{"compound": "Mg2GaAl3O8", "space_group": "Cm", "system": "-0.75% strain applied along the [010] axis", "method": "PBEsol", "V/N [Å³/atom]": 10.0}
{"compound": "LuTaO4", "space_group": "P-4m2", "method": "SevenNet-l3i5 (machine-learned potential)", "remark": "without LO-TO splitting", "maximum zone-center phonon frequency (no LO-TO splitting) [cm⁻¹]": 676}
{"compound": "BaSnNb2O6", "space_group": "P4/mmm", "system": "-3% biaxial strain parallel to (001)", "method": "PBEsol", "density of electronic states g(E) within roughly 0.2 eV on either side of the Fermi level [states/eV per atom]": 0.302, "mean in-plane stress (negative in compression) [GPa]": -14.20}
{"compound": "La2NiLiSb4", "space_group": "P-4m2", "method": "PBE", "density of electronic states g(E) within roughly 0.2 eV on either side of the Fermi level [states/eV per atom]": 0.420}
{"compound": "wurtzite gallium antimonide", "method": "PET-OMAD-S (machine-learned potential)", "V/N [Å³/atom]": 28.5}
{"compound": "Nb2WMoSe8", "space_group": "Imm2", "method": "SevenNet-0 (machine-learned potential)", "remark": "doubtful: it includes the strain energy of another functional's geometry", "ΔE_f [eV per atom]": -0.74}
{"compound": "YAlN2", "space_group": "R-3m", "system": "at the lattice parameters of InAlN2", "method": "RPBE", "calculated direct gap E_g,dir [eV]": 1.946}
{"compound": "bulk Janus 3R-MoSSe", "system": "P = 4 GPa", "method": "PET-OMAD-S+D3(BJ) (machine-learned potential)", "V/N [Å³/atom]": 16.5}